Simulation summary

compound; symmetry; theory; result
V2Ni3Ge; #194; r²SCAN; bulk modulus K 200 GPa
Hf6PtAu; #200; r²SCAN; mean atomic volume 19.8 A^3/atom
PaAt4; C2/m; r2SCAN+rVV10; "distance to the convex hull 5 meV atom⁻¹; density 7.52 g/cm³; heat of formation with spin-orbit effects included -0.704 eV/atom"
C18H46Cl2N2O2Si2; P-1; r2SCAN+rVV10; average electron effective mass 1.30 m0
Tl2Cd(CO3)2; #166; r2SCAN+rVV10 shifted to the HSE06 gap; "n_o(589 nm) 2.06; index of refraction for c-polarized light (589 nm) 1.84"
AcBiAs2; #6; r2SCAN+rVV10; "electron effective mass along [010] 0.12 m0; m_e* along a 0.22 m0; effective electron mass along c* 0.54 m0"
Tl8NpSe6; #148; r2SCAN+rVV10; "shortest Np–Se bond length 2.85 angstrom; shortest Tl–Se bond length 2.95 angstrom"
LaY2Ge4; #71; r²SCAN; "λ at the reflectance dip 530 nm; reflectance at the dip minimum 40 %"
RbWCl6; #15; r2SCAN+U+rVV10; magnetic moment per atom 0.00 μB per atom
Ba2HoCu3O6; #123; r²SCAN; "B/G ratio 2.21; longitudinal acoustic velocity 4.97 km s⁻¹; transverse sound velocity 2.64 km s⁻¹; average sound speed v_avg 2.95 km s⁻¹; θ_D 360 K; theoretical minimum κ_L 0.96 W/(m K)"
Mg3(BO3)F3; P63/m; r²SCAN; "principal EFG component V_zz at the Mg site 0.82 ×10²¹ V/m²; asymmetry parameter of the electric field gradient at Mg 0.35; absolute value of eQV_zz/h at the magnesium nucleus 3.93 MHz; highest pure quadrupole resonance frequency of magnesium 1.15 MHz; principal EFG component V_zz at the B site 2.84 ×10²¹ V/m²; asymmetry parameter of the electric field gradient at B 0.00"
Ca2CoPtO6; #2; r2SCAN+U; "absolute value of eQV_zz/h at the cobalt nucleus 157 MHz; highest pure quadrupole resonance frequency of cobalt 33.6 MHz"